Simulation summary

Task: estimate the r²SCAN result for orthorhombic La2ScNiRh2Sn3 (space group Amm2).
Answer: states at the Fermi level per eV per atom of its element (La 5d) 0.62, states at the Fermi level per eV per atom of its element (La 4f) 0.080, states at the Fermi level per eV per atom of its element (Sc 3d) 0.68, states at the Fermi level per eV per atom of its element (Ni 3d) 0.38, states at the Fermi level per eV per atom of its element (Rh 4d) 0.48 and states at the Fermi level per eV per atom of its element (Sn 5s) 0.025

Task: estimate the r2SCAN + spin-orbit coupling result for triclinic C18H6F18N2 (space group P-1).
Answer: valence spin splitting 0.00 meV, valence spin splitting coefficient α 0.00 eV Å, conduction spin splitting 0.00 meV and conduction spin splitting coefficient α 0.00 eV Å

Task: estimate the r²SCAN result for LaYAgAu (space group Amm2).
Answer: volume 26 Å³ per atom

Q: What does r²SCAN give for tetragonal Rh2Pt6In (space group P42/mnm)?
A: The formation energy is -0.2 eV per atom.

Task: estimate the r2SCAN+rVV10 result for monoclinic Rb3TlNp2Se6 (space group C2/m).
Answer: nearest neighbours (Np–Se) 2.68 Å, nearest neighbours (Tl–Se) 3.19 Å and nearest neighbours (Rb–Se) 3.29 Å

Task: estimate the r2SCAN + spin-orbit coupling result for L12 Fe3Ga (space group Pm-3m).
Answer: spin magnetisation 1.75 T

Task: estimate the r²SCAN result for tetragonal Ca2MnIr4Si3 (space group P-4m2).
Answer: nearest neighbours (Ir–Si) 2.40 Å, nearest neighbours (Mn–Ir) 2.46 Å and nearest neighbours (Ca–Ir) 3.14 Å

Task: estimate the r2SCAN+rVV10 result for monoclinic La6PtSe5 (space group C2/m).
Answer: elastic constant (C11) 115 GPa, elastic constant (C12) 42.8 GPa, elastic constant (C13) 56.0 GPa, elastic constant (C22) 116 GPa, elastic constant (C23) 55.4 GPa and elastic constant (C33) 103 GPa

Task: estimate the r²SCAN result for triclinic Hf13S24 (space group P-1).
Answer: elastic constant (C11) 84.3 GPa, elastic constant (C12) 31.0 GPa, elastic constant (C13) 28.8 GPa, elastic constant (C22) 94.2 GPa, elastic constant (C23) 30.1 GPa and elastic constant (C33) 99.4 GPa

Task: estimate the r2SCAN+rVV10 result for monoclinic CsCaTaS4 (space group P21/m).
Answer: mean Bader basin volume (Cs) 38.9 Å³, mean Bader basin volume (Ca) 14.1 Å³, mean Bader basin volume (Ta) 14.0 Å³ and mean Bader basin volume (S) 34.6 Å³

Q: What does r²SCAN give for Sc4CoRh2Pd (space group R-3m)?
A: The elastic constant (C11) is 202 GPa, the elastic constant (C12) is 90.1 GPa, the elastic constant (C13) is 89.4 GPa, the elastic constant (C33) is 202 GPa, the elastic constant (C44) is 55.1 GPa and the elastic constant (C14) is -0.3 GPa.

Q: What does r2SCAN+rVV10 shifted to the HSE06 gap give for orthorhombic Rb2TiVS4 (space group Fddd)?
A: The calculated onset above band gap is 0.16 eV, the onset of direct absorption at 10 per μm is 2.52 eV, the direct absorption at 589 nm is 3.2 per μm and the efficiency of an ideal solar cell 0.5 μm thick by direct absorption is 22.5 %.